* LaNi2Ga3 (P6/mmm), (10-10) face: RPBE DFT-RPBE energy of side-by-side CH4 dissociation products 0.67 eV
* LaPtAgSn2 (P4/nmm), (112) surface: RPBE (remark: on (112), nearest to Ag and Pt) DFT-RPBE energy of side-by-side CH4 dissociation products 1.22 eV